Simulation summary

PBE+U predicts that CuMnV2O6 (space group R3, rhombohedral) has an E_f of -2.06 eV per atom.
optB88-vdW predicts that ordered Ni2Si0.25Ge0.75 (space group P-6m2, hexagonal) (remark: doubtful: it includes the strain energy of another functional's geometry) has an E_f of -0.25 eV per atom.
Experiment gives ZrAl (Cmcm) a formation enthalpy of -85 kJ/mol, or -0.44 eV/atom. GGA-PBE gives B33 ZrAl an E_f of -0.48 eV per atom.
rev-vdW-DF2 predicts that HfZr2SnSe8 (space group Cm) (remark: doubtful: it includes the strain energy of another functional's geometry) has an E_f of -1.08 eV per atom.